Calculated properties

Compound  Symmetry  Case  Method  Result
Cu3TeS2  Imm2  -  DFT (r2SCAN)  bulk modulus 80 GPa
BiTaS2  P63/mmc  -  r²SCAN+rVV10  width of the hyperbolic range of photon energy 0.56 eV; chroma C* 6; lightness L* 70; redness a* 6; yellowness b* 1; ratio of the second-greatest to the greatest of the three principal plasma energies 1
HfNb2CN2  P-3m1  -  DFT (r2SCAN)  net moment 0.00 μB/atom
Sr21La6O26  P1  -  DFT (r2SCAN)  density 5.50 g/cm³; energy above competing phases 55 meV/atom; cohesive energy 5.45 eV/atom; states at Fermi level 0.03 per eV per atom
BiZnAlS4  P4/nnc  -  r²SCAN+rVV10  density 4.78 g/cm³; energy above competing phases 132 meV/atom; cohesive energy 3.68 eV/atom
Cr2TiV2O10  P-1  -  r²SCAN+U  energy of formation -2.52 eV/atom
cubic perovskite barium titanate  -  gap: own, wavelength: 248, period: 100, width: 30, height: 150  Meep, on r²SCAN with the gap of VASP's r²SCAN  wire grid's extinction ratio at 248 nm 20.1 dB; wire grid's transmittance at 248 nm 43 %
lanthanum stannate  Fd-3m  temperature: 300  Boltzmann equation in PET-MAD, on a structure that the potential relaxed and DFT didn't  share of the lattice thermal conductivity that is tunnelling between modes at 300 K by the Boltzmann equation in a learned potential 7.72 %; share of the heat-carrying phonons' scattering that is by four-phonon collisions at 300 K by the Boltzmann equation in a learned potential 8.8 %; free path beyond which half of the heat is carried at 300 K by the Boltzmann equation in a learned potential 62.7 nm; lattice thermal conductivity along a at 300 K by the Boltzmann equation in a learned potential 5.97 W/(m K); lattice thermal conductivity along b at 300 K by the Boltzmann equation in a learned potential 5.97 W/(m K); lattice thermal conductivity along c at 300 K by the Boltzmann equation in a learned potential 5.97 W/(m K)